compound  symmetry  theory  result
rhombohedral BiRbTeS  R3m  DFT-HSE06  calculated least direct gap 2.02 eV
tetragonal Bi₄Ba₂GeS₁₀  P4₂/mbc  DFT-HSE06  calculated least direct gap 2.14 eV
tetragonal CsClF  I4/mmm  DFT-HSE06  calculated least direct gap 4.82 eV
rhombohedral AcNaTe₂  R-3m  DFT-HSE06  calculated least direct gap 3.01 eV; density 5.65 g/cm³; energy above competing phases -22 meV/atom